1. amorphous InGaZnO4 generated with a cooling rate of 3 K/ps, O atom (bonded to 2 Ga and 2 Zn; to 2 Ga and 1 Zn without the defect; 2.20 Å from the defect) at an O vacancy (charge 0; the missing O was bonded to 2 Ga and 1 Zn; nearest metals Zn at 1.4 Å, Ga at 1.6 Å, Ga at 2.6 Å, Ga at 3.2 Å and Zn at 3.5 Å): r2SCAN (remark: not checked against measurements; a learned potential made the glass; with the core hole its sign may differ) initial-state O 1s binding-energy shift (relative to its element's mean in the defect-free film) -0.30 eV, initial-state O 1s binding-energy shift (relative to the same atom without the defect) -0.11 eV
2. a-InGaZnO (In:Ga:Zn = 4:2:3), O atom (bonded to 2 In and 1 Ga; 2.88 Å from the defect) at an O vacancy holding two H (charge 0; as two H on metals; the missing O was bonded to 3 In; nearest metals In at 2.0 Å, In at 2.2 Å, In at 2.3 Å, Ga at 3.0 Å and Zn at 3.1 Å): r2SCAN (remark: not checked against measurements; a learned potential made the glass; with the core hole its sign may differ) initial-state O 1s binding-energy shift (relative to its element's mean in the defect-free film) -0.35 eV, initial-state O 1s binding-energy shift (relative to the same atom without the defect) 0.04 eV